Mn2Fe3Pd3Ni2 [P4mm] was studied in PBEsol (remark: not the ground state), where its net spin moment equals 1.83 μB/atom.
BaIrNiSi2(100) surface [I-4m2] (8.0 Å thick film) was studied in LDA (remark: doubtful: it includes the strain energy of another functional's geometry), where its surface energy equals 1.21 J/m2.
MnAuCuAl(110) surface [F-43m] (6.5 Å thick film) was studied in LDA, where its work function Φ equals 4.71 eV.
Within PBEsol, a Hf_Mg center in rock-salt magnesium selenide (1-in-16 replacement) (remark: doubtful) is found to have a substitutional energy of 2.06 eV.